Within r2SCAN meta-GGA, a (11-20)-oriented surface of ordered KPbAs0.5Sb0.5 in P3m1 (8.8 Å thin film) is found to have a surface energy of 0.38 J/m2.
Within rMS-RPBEl, a (010)-oriented surface of PtAg in Pmmn (9.4 Å thin film) (remark: doubtful: it includes the strain energy of another functional's geometry) is found to have a surface energy of 1.00 J/m2.